the reaction W(CH3)* → W* + CH3* on Si-terminated tetragonal WSi2(112) | RPBE//rev-vdW-DF2 (remark: this method puts whole depositions too far uphill) | ΔE of reaction with adsorbates at infinite separation: 0.09 eV